Simulation summary

crystal & space group & case & method & result \\
\hline
lead titanium vanadium oxide (Pb₂TiVO₆) & I4mm & - & r²SCAN+U & bulk modulus 70 GPa \\
LiBeP & P4/nmm & - & hybrid DFT (HSE06) & calculated band gap 1.8 eV \\
indium oxide (In₁₆O₁₇) & Amm2 & - & strained cells' levels (r²SCAN, without spin-orbit coupling) & electrons' deformation potential 4.0 eV \\
L12 Pt₃Ti & - & - & DFT (r2SCAN) & density 17.44 g/cm³; energy above competing phases -63 meV/atom; cohesive energy 6.35 eV/atom; states at Fermi level 0.25 per eV per atom \\
GeO₄Pt & Cmmm & - & hybrid DFT (HSE06) & calculated least direct gap 1.25 eV \\
strontium niobium oxide (SrNb₂O₄) & Pbcm & - & DFT (r2SCAN) & net magnetic moment 0.0 μB/atom \\
magnesium tin arsenide (Mg₃Sn₆As₈) & P4₃32 & - & r²SCAN+rVV10 & formation energy -0.2 eV/atom \\
niobium iron zinc antimonide (Nb₃Fe₄ZnSb₄) & R3m & - & DFT (r2SCAN) & formation energy -0.1 eV/atom \\
Al₁₇Ga₃Mo₂NbTc & P312 & spin-orbit: if heavy & phonons alone in r²SCAN, at 300 K & phonon-limited resistivity at 300 K 20.20 μΩ cm; mean free path of electrons at 300 K in r2SCAN, with any correction for spin-orbit coupling 17.2 nm \\
silver scandium telluride (AgScTe₂) & C2/m & - & DFT (r2SCAN) & lattice thermal conductivity along a at 300 K by the Boltzmann equation in r2SCAN 1.00 W/(m K); lattice thermal conductivity along b at 300 K by the Boltzmann equation in r2SCAN 1.34 W/(m K); lattice thermal conductivity along c at 300 K by the Boltzmann equation in r2SCAN 1.10 W/(m K); free path beyond which half of the heat is carried at 300 K by the Boltzmann equation in r2SCAN 40.9 nm; mean lattice thermal conductivity with one isotope of each element at 300 K by the Boltzmann equation in r2SCAN 1.16 W/(m K); share of the heat-carrying phonons' scattering that is by four-phonon collisions at 300 K by the Boltzmann equation in r2SCAN 16.9 % \\
As₂GeKMn₄ & P4/mmm & double counting: fixed, bands: r2scan, kelvin: 600 & r²SCAN+DMFT at 600 K with a fixed double counting & resistivity's change with a tenth of the assumed scattering rate 1 %; paramagnet's power factor at 600 K by DMFT 0.0 μW/(cm K²); paramagnet's electronic thermal conductivity at 600 K by DMFT 3.0 W/(m K) \\
Sc3ZrN4 & Pm-3m & - & DFT (r2SCAN) & formation energy -2.2 eV/atom \\